crystal	symmetry	case	functional	remark	me* [mₑ]
ordered Cs0.5K0.5CaAs	P4mm	-	LDA+SOC	-	0.24
LiLa2FeO6	R-3	-0.75% uniaxial strain along [0001]	r2SCAN	not the ground state	1.50